Calculated properties

WSiC2 [P63mc]; PET-OMat-S (machine-learned potential); volume per atom: 11.7 Å^3/atom